Simulation summary

At the DFT-PBEsol level, ordered Si₂.₅Ge₀.₅C (P4̄2m) shows a density of states within about 0.4 eV of the Fermi level of 0.173 states/eV per atom. According to DFT-PBE, N substituting for O (next to 2 Ru) in Sr2TiRuO6 (P4/mmm) (16.7% N) has a density of states within about 0.4 eV of the Fermi level of 0.271 states/eV per atom, a spin polarisation near the Fermi level of -4.18 %, a net spin moment of the cell of 0.182 μB and a largest spin moment on one atom of 0.091 μB.